Simulation summary

When an O atom (bonded to 1 In, 1 Ga and 1 Zn at 1.88 to 2.25 Å) in a-InGaZnO4 at a low density of 4.75 g/cm³ (pristine, quenched model 3) is calculated with HSE06 on r2SCAN geometries (remark: such values missed their lab check; a learned potential made the glass), the ¹⁷O NMR quadrupolar coupling parameter C_Q is 3.88 MHz.